First-principles data

Ti2CN [I41/amd], Re diffusing interstitially, chemically ordered alloy by DFT (r2SCAN) (remark: not checked against measurements) => diffusion barrier along [100] 1.13 eV, migration barrier in all three dimensions 1.44 eV, dissolution energy of Re at the rate-limiting saddle point (reference: bulk rhenium) 11.32 eV
zinc-blende GaAs, Se_As–Be_Ga pair, charge 0, C3v symmetry, local vibrational mode: the 2nd highest of 2 by DFT (r2SCAN) => harmonic frequency 371 cm⁻¹, harmonic mode frequency ω (64-site supercell, Brillouin zone sampled at one point) 368 cm⁻¹
indium gallium oxide (amorphous, 1 In per 1 Ga), O atom (bonded to 2 In and 1 Ga; 3.66 Å from the defect) at an O vacancy (charge +2; the missing O was bonded to 1 In and 2 Ga; nearest metals Ga at 2.2 Å, Ga at 2.3 Å, In at 2.5 Å, Ga at 2.8 Å and Ga at 3.6 Å) by LAK on r2SCAN geometries (remark: such values missed their lab check; a learned potential made the glass) => ¹⁷O QCC (C_Q) 4.43 MHz
amorphous SiOCN with 11% H (modelled as Si40O40N18C10H14), reaction Si-N + H2S → Si-SH + H-N of one molecule with one Si-N bond, at one 1.72 Å bond picked for a low transition state, with the attacked Si bonded to 1 O and 3 N, and the leaving N to 1 H and 2 Si at angles of 116° and 116° to the bond by transition-state theory on r2SCAN+rVV10 (remark: not checked against measurements; the glass is a bond-switching model; may be several orders of magnitude too high; the attacked bond doesn't fully break; no tunnelling or back reaction) => decadic logarithm of the rate coefficient in s⁻¹ for a molecule in the site neighbouring the bond at 25 °C -1.1, log10 of the number of reactions per bond per second at 25 °C when equilibrated with the gas at 1 bar -1.2
perovskite BaZrO3 with 1 La_Ba and 1 Na_Ba substitutions in 8 formula units, stress-free P-4m2 structure, most stable ordering found, pseudocubic frame with a ≤ b ≤ c by DFT-PBEsol (remark: not checked against measurements) => cell length a 4.137 Å, unit cell parameter b 4.137 Å, lattice parameter c 4.169 Å, volume per formula unit 71.34 Å3, average bond angle at the anions bridging octahedra 164.1 °
TiB2 [P6/mmm], Hf on Ti's site by DFT (r2SCAN) => net Bader charge of hafnium 1.70 e, local magnetic moment on Hf 0 μB, relaxation volume ΔV_rel 4.5 Å3, minimum Hf-B distance 2.41 Å, minimum Hf-Ti distance 3.03 Å
ZnTe [F-43m], point defect F_Te, defect charge +1, F in a relaxed off-site position, scattering by free carriers excluded, 1e20 defects per cm³, at 300 K within the RTA by HSE06 (partly with r2SCAN force constants) + T-matrix and Boltzmann transport (remark: the same calculation in r2SCAN missed its lab check on dopants that give free carriers; the defect's scattering is probably a little low) => frequency below which phonons contribute 50% of κL 0.85 THz, phonon mean free path ℓ at which the normalised accumulated κ is 50% 150 nm
monoclinic HfO2 [P21/c], F_i–Nb_Hf pair, charge -1, spin 1/2, about C1 symmetry, nucleus: Hf with 7 O at 2.04 to 2.26 Å, 3.44 Å from the atom with the most spin by hybrid DFT (HSE06) => spin-up minus spin-down electron count in the atom's Voronoi cell 0.004 electrons, d-orbital spin population in the atom's PAW sphere 0.003 electrons
bare Ta(110), band of the C-C stretch of CH bonded to two C and Ru (mixed with the bend of CH bonded to two C and Ru; the higher in wavenumber of 2 such; 2 modes per cell) at the reacting site after the step RuCp2 → Ru(C5H5)* + C5H5*, 1.2 nm² cell by DFT-PBEsol (remark: such values missed their lab check in r2SCAN+rVV10; the product may have lower forms) => harmonic freq. (intensity-weighted avg.) 1346 cm⁻¹
a-InGaZnO4 cooled at a rate of 270 × 10¹² K/s, O atom (bonded to 1 In and 2 Ga; 3.73 Å from the defect) at an O vacancy (charge +2; the missing O was bonded to 1 In and 2 Ga; nearest metals Ga at 2.0 Å, In at 2.1 Å, In at 2.8 Å, Ga at 3.0 Å and Ga at 3.1 Å) by DFT (r2SCAN) (remark: such values missed their lab check; a learned potential made the glass) => ¹⁷O QCC (C_Q) 6.35 MHz, quadrupolar asymmetry parameter ηQ 0.52
an O vacancy near the interface of SiO2 on the polar faces of 4H-SiC, 5.2 Å into the amorphous SiO2 from interface 1, the Si face, (0001), of 4H-SiC against SiO2, total charge 0, reaction: Si-Si + a free H atom → Si• + H-Si, or a bridge of H by LC-ωPBE (remark: one path at one site in one model; more than one step, with one saddle converged; not checked against measurements) => ETS vs. neutral site + free H atom 0.15 eV
missing O atom near the interface of amorphous ZrO2 with amorphous SiO2, 0.6 Å from interface 2 in a-ZrO2, coordinated by 1 Si and 2 Zr by hybrid DFT (HSE06) (remark: one site in one model; a nearby site is lower; a lower state of another sort isn't counted; includes a wider rearrangement of the stack; not converged with the cell's size; this method missed its lab check) => effective correlation energy U (negative for negative-U behavior), charge state 0 2.19 eV
t-Hf0.5Zr0.5O2 (space group P42/nmc) co-doped with 6.25% Al and 3.12% Ti on cation sites plus 1.56% compensating V_O per O site, σ = 0, single SQS configuration, Zr15Hf14Al2TiO63 by hybrid DFT (HSE06) (remark: the same calculation in r2SCAN+rVV10 missed its lab check; the tetragonal cell is distorted, and is tetragonal only on average) => mean static relative permittivity at constant strain 30.6, minimum principal static dielectric constant (clamped, constant strain) 19.4, intermediate principal component of the static permittivity tensor (clamped) 33.4, largest eigenvalue of the static dielectric tensor at fixed strain 39.1
SiH3CH3(a) → SiH2CH3(a) + H(a) on Si-terminated t-MoSi2(112) predosed to a coverage of 12.1 O atoms/nm², simulation cell of 1.24 nm² in the surface plane by r2SCAN+rVV10//rev-vdW-DF2 (remark: the same calculation in rev-vdW-DF2 missed its lab check on clean surfaces' barriers; the layer has a lower arrangement that the search missed; the surface itself rearranges; may include a further rebuilding of the surface; it binds differently on the clean surface) => transition-state destabilization relative to the clean surface, both energies referenced to the gas (positive = less stable) 0.85 eV
bare Ru(0001) surface, ordered monolayer of the carboxylic acid C7HF5O2 (R-COOH → RCOO* + ½ H2, R = pentafluorophenyl), packing density 3.17 molecules/nm², 2 per supercell by BEEF-vdW on rev-vdW-DF2 geometries (remark: this kind of calculation missed its lab check; such changes were mostly too negative) => work-function modification Δϕ due to the coating 0.14 eV
clean (-111) surface of ZrO2 in the monoclinic phase, gain peak (mostly the rock of CH3 bonded to N; the 2nd highest in wavenumber of 3 such) in the infrared difference spectrum (after less before, reacting groups only, field normal to the surface, 20 cm-1 line width) of the step SiMe3(NMe2) → SiMe3* + NMe2*, lateral cell size 1.3 nm² by r2SCAN+rVV10 (remark: such values missed their lab check in r2SCAN+rVV10; the product may have lower forms) => harmonic vibrational frequency 1121 cm⁻¹